Computed values

According to r2SCAN+U, CoFe2PaO6 [Pc] has an average net Bader charge per Co atom of 1.42 e, an average net Bader charge per Fe atom of 1.68 e, an average net Bader charge per Pa atom of 2.92 e and an average net Bader charge per O atom of -1.28 e.
According to r2SCAN+rVV10, Mg₂Cd₂TeSe₃ [C2] has an average net Bader charge per Mg atom of 1.64 e, an average net Bader charge per Cd atom of 0.76 e, an average net Bader charge per Te atom of -1.08 e and an average net Bader charge per Se atom of -1.24 e.
According to DFT-r2SCAN, Zr₁₀Ga₆N [P3̄1m] has an average net Bader charge per Zr atom of 1.21 e, an average net Bader charge per Ga atom of -1.70 e and an average net Bader charge per N atom of -1.93 e.
According to DFT-r2SCAN, SrCaPtZn [Amm2] has an average net Bader charge per Sr atom of 1.29 e, an average net Bader charge per Ca atom of 1.34 e, an average net Bader charge per Pt atom of -1.89 e and an average net Bader charge per Zn atom of -0.74 e.
According to DFT-r2SCAN, Ti3IrS6 [R-3] has an average net Bader charge per Ti atom of 1.72 e, an average net Bader charge per Ir atom of 0.51 e and an average net Bader charge per S atom of -0.94 e.
According to DFT-r2SCAN, TiMn2Fe [F-43m] has an average net Bader charge per Ti atom of 1.20 e, an average net Bader charge per Mn atom of -0.18 e and an average net Bader charge per Fe atom of -0.85 e.
At the r2SCAN+rVV10 level, MoO₃-II [P2₁/m] shows an average net Bader charge per Mo atom of 2.81 e and an average net Bader charge per O atom of -0.94 e.
At the DFT-r2SCAN level, Ca₂Ag₅Zn₅ [Pmmm] shows an average net Bader charge per Ca atom of 1.42 e, an average net Bader charge per Ag atom of -0.52 e and an average net Bader charge per Zn atom of -0.05 e.
According to r2SCAN+rVV10, ReIn₂H₅ [I4mm] has an average net Bader charge per Re atom of 0.25 e, an average net Bader charge per In atom of 0.64 e and an average net Bader charge per H atom of -0.30 e.
At the DFT-r2SCAN level, Cu₅GaP [P4/mmm] shows an average net Bader charge per Cu atom of 0.10 e, an average net Bader charge per Ga atom of 0.15 e and an average net Bader charge per P atom of -0.64 e.
According to DFT-r2SCAN, BaMgRhSi [P4/nmm] has an average net Bader charge per Ba atom of 1.19 e, an average net Bader charge per Mg atom of -0.32 e, an average net Bader charge per Rh atom of -1.03 e and an average net Bader charge per Si atom of 0.16 e.
At the r2SCAN+rVV10 level, C₁₇H₁₃NO₄ [P2₁] shows an average net Bader charge per C atom of 0.24 e, an average net Bader charge per H atom of 0.17 e, an average net Bader charge per O atom of -1.25 e and an average net Bader charge per N atom of -1.39 e.
According to r2SCAN+rVV10, C₆H₁₆ClN [P31c] has an average net Bader charge per C atom of 0.11 e, an average net Bader charge per H atom of 0.07 e, an average net Bader charge per N atom of -1.07 e and an average net Bader charge per Cl atom of -0.78 e.
According to DFT-r2SCAN, ordered In₀.₅Al₀.₅N [Pna2₁] has an average net Bader charge per In atom of 1.55 e, an average net Bader charge per Al atom of 2.48 e and an average net Bader charge per N atom of -2.01 e.
According to DFT-r2SCAN, Ba₂CaMg₁₆ [R3m] has an average net Bader charge per Ba atom of 1.05 e, an average net Bader charge per Ca atom of 1.19 e and an average net Bader charge per Mg atom of -0.21 e.
At the DFT-r2SCAN level, Fe₂NiIr [Cmmm] shows an average net Bader charge per Fe atom of 0.60 e, an average net Bader charge per Ni atom of -0.21 e and an average net Bader charge per Ir atom of -0.98 e.
At the r2SCAN+rVV10 level, BaIn₂P₂ [P2₁/m] shows an average net Bader charge per Ba atom of 1.37 e, an average net Bader charge per In atom of 0.58 e and an average net Bader charge per P atom of -1.27 e.
According to r2SCAN+U, TlCuPO₄ [C2/c] has an average net Bader charge per Tl atom of 0.82 e, an average net Bader charge per Cu atom of 1.25 e, an average net Bader charge per P atom of 3.85 e and an average net Bader charge per O atom of -1.48 e.
According to DFT-r2SCAN, Ca4InGeN2 [Amm2] has an average net Bader charge per Ca atom of 1.38 e, an average net Bader charge per In atom of -0.51 e, an average net Bader charge per Ge atom of -1.02 e and an average net Bader charge per N atom of -1.98 e.
At the DFT-r2SCAN level, KBaScF₆ [P3̄1c] shows an average net Bader charge per K atom of 0.89 e, an average net Bader charge per Ba atom of 1.76 e, an average net Bader charge per Sc atom of 2.24 e and an average net Bader charge per F atom of -0.82 e.
According to DFT-r2SCAN, VGeSi [P3₂12] has an average net Bader charge per V atom of 0.93 e, an average net Bader charge per Ge atom of -0.53 e and an average net Bader charge per Si atom of -0.40 e.
At the r2SCAN+U level, La₂Ni₂O₅ [C2/c] shows an average net Bader charge per La atom of 2.11 e, an average net Bader charge per Ni atom of 1.11 e and an average net Bader charge per O atom of -1.29 e.
At the DFT-r2SCAN level, Nb₃Fe₅B₂ [P4/mbm] shows an average net Bader charge per Nb atom of 1.11 e, an average net Bader charge per Fe atom of -0.36 e and an average net Bader charge per B atom of -0.76 e.
According to r2SCAN+rVV10, C₇H₇N₃OS [P1̄] has an average net Bader charge per C atom of 0.41 e, an average net Bader charge per H atom of 0.13 e, an average net Bader charge per O atom of -1.24 e, an average net Bader charge per N atom of -0.94 e and an average net Bader charge per S atom of 0.25 e.